Calculations on the reaction O-H* + Ta(NtBu)(NEt2)3 → O-Ta(NtBu)(NEt2)2* + HNEt2 (first ligand exchange) on (0001)-oriented α-Al<sub>2</sub>O<sub>3</sub> with a hydroxylated surface, 15.3 bridge-bonded OH per nm² (A = 1.37 nm² per surface cell) with rev-vdW-DF2//r2SCAN+rVV10 (remark: r2SCAN+rVV10 missed its lab check on barriers) yield an activation barrier from the adsorbed state of 1.10 eV, an apparent activation energy (TS relative to the separated reactants) of 0.01 eV and an activation energy of the reverse reaction starting from an intermediate of 0.21 eV. Calculations on the wet-etch step in which aqueous HF<sub>2</sub>⁻ and NH<sub>4</sub>⁺ together break the Si-N bond of the SiCN model Si(CH<sub>2</sub>SiH<sub>3</sub>)(OH)<sub>2</sub>-NHSiH<sub>3</sub> (associative route in 1 M pre-associated etchant with 3 extra explicit solvent waters) with ωB97M-V/SMD//B3LYP-D4 (remark: this method missed its lab check; ωB97M-V's Si-N barriers are far below those from measured etch rates) yield a maximum Gibbs energy rise from the reactants or any minimum to a later transition state at 25 °C of 57.6 kJ mol⁻¹ and a log10(k<sub>Eyring</sub>/s⁻¹) per bond at 25 °C with 1 mol/L pre-associated etchant of 2.7. Calculations on In on Si's site in 4H-SiC in P63mc (4H polytype, charge 0, spin 1/2, on the hexagonal site of Si, about C1 symmetry, nucleus: C with 4 Si at 1.88 to 1.89 Å, 6.39 Å from the atom with the most spin) with HSE06 hybrid DFT yield an isotropic ¹³C hyperfine coupling constant of 7.97 MHz, a ¹³C anisotropic hyperfine parameter b (A∥ = a + 2b) of 8.99 MHz, an integrated spin magnetization in the atom's Voronoi volume of 0.078 electrons, a site-projected net spin of s character (PAW sphere) of 0.003 electrons and a PAW-sphere p spin population of the atom of 0.049 electrons. Calculations on InAlP2 (P-4m2) with C on 6.25% of the P sites (1.4×10²¹ cm⁻³) (ordered alloy, periodic array of neutral dopants, at the undoped r2SCAN lattice, no spin-orbit coupling) with TASK on r2SCAN geometries (remark: not checked against measurements) yield a shift of the lowest split CBM level upon doping of 0.028 eV, a spectral weight carried by the lowest level arising from the conduction-band-edge splitting of 83 %, an energy shift on doping of the second-lowest component of the split conduction band minimum of 0.517 eV and an unfolded spectral weight of the second-lowest component of the split conduction band minimum of 7 %. Calculations on interstitial Li in wurtzite CdSe in P63mc (with the pure elements as reservoirs) with HSE06 hybrid DFT (remark: a lower state may be missing; not checked against measurements) yield a formation energy ΔE<sub>f</sub> with the Fermi level at the center of the bandgap of -1.45 eV, a favoured charge state with the Fermi energy at the middle of the band gap of 1 e and an energy of formation for net charge +1 with the electron chemical potential at the VBM of -2.24 eV. Calculations on an As vacancy near the pseudomorphic Al<sub>0.25</sub>Ga<sub>0.75</sub>As/GaAs(001) interface (9.2 Å from interface 1 on the GaAs side, site with 4 Ga neighbors) with HISS (remark: one site in one model; the same calculation in HSE06 missed its lab check) yield a Fermi level position above the GaAs VBM where the stable charge state changes between +3 and +1 of 0.17 eV and a Fermi level position above the GaAs VBM where the stable charge state changes between +1 and -1 of 0.96 eV. With r2SCAN ΔSCF on r2SCAN+rVV10 geometries, we obtain for an F atom (bonded to 3 Co of the surface; one of 3 alike) of reacted ClF3 (split into Cl (on Co) and 3 × F (on Co)) on adsorbate-free Co (0001) facet (at a coverage of 1.19/nm²) (remark: not checked against measurements; other products may be lower) a ΔE<sub>B</sub>(F 1s) + Φ(adsorbate-free surface), relative to the average over 3 F bonded to Cl in gaseous ClF<sub>3</sub> of -4.43 eV, an initial-state part of the F 1s shift (relative to F bonded to Cl in gaseous ClF3, a mean over 3 such atoms, after adding the adsorbate-free surface's work function) of -1.27 eV and a final-state (screening) part of the F 1s shift (relative to F bonded to Cl in gaseous ClF3, a mean over 3 such atoms, after adding the adsorbate-free surface's work function) of -3.16 eV. Calculations on the reaction cyclo[C(CH2CH3)(O)CHCCHCH]* + O* → cyclo[C(CH2CH3)(O)CHCCCH]* + OH* on Ir(100) with optB88-vdW//rev-vdW-DF2 (remark: not checked against measurements) yield an energy change of the surface reaction, each species adsorbed on its own of -0.08 eV.